MS1 predicts that TiMo2Ir [F-43m] has a volume of 15.1 Å³ per atom. SCAN+rVV10 gives Ga2MgO4 [R3m] a volume of 10.2 Å³ per atom. PBEsol gives Fe7ZnN2 [I4/mmm] (remark: doubtful: two programs disagree under PBEsol) a net moment of 1.53 μB per atom. r²SCAN gives Al4P3As [R3m] (at 6 GPa) a volume of 19.8 Å³ per atom.